Simulation summary

Li2CaPt3 [P6/mmm]
functional: r²SCAN
magnetic moment: 0.0 μB/atom

Sr24Ca7PdO32 [R3m]
functional: PBE0
density: 4.77 g/cm³
energy above competing phases: 62 meV/atom

Mg8Hg7CdZn16S32 [P-42m], (110) surface
functional: r²SCAN
surface energy: 0.5 J/m2

Cu3PSe4 [Pmn21]
functional: r2SCAN+rVV10
flatness of the equilibrium shape: 1.079
mean surface energy of the equilibrium shape: 0.43 J/m²

Fe2Co13 [C2/m]
functional: r²SCAN
density: 8.75 g/cm³
energy above competing phases: 5 meV/atom
cohesive energy: 4.77 eV/atom
states at Fermi level: 0.86 per eV per atom

zinc-blende SnGe
functional: r²SCAN
formation energy: 0.0 eV/atom

LiZr4N5 [I4/m]
functional: r²SCAN
calculated band gap: 0.0 eV

Mg2FeIr5B2 [P4/mbm]
functional: r²SCAN
formation energy: -0.5 eV/atom

Fe2Pt5 [C2/c]
functional: r²SCAN
formation energy: -0.2 eV/atom

GdCoGa2 [Cmmm], (100) surface
functional: r²SCAN
surface energy: 1.4 J/m2

As3Se4 [C2/m]
functional: r2SCAN+rVV10
formation energy: 0.0 eV/atom

Ra3In2(PO4)4 [P21/c], (110) surface
functional: r²SCAN
remark: may be polar
surface energy: 0.8 J/m2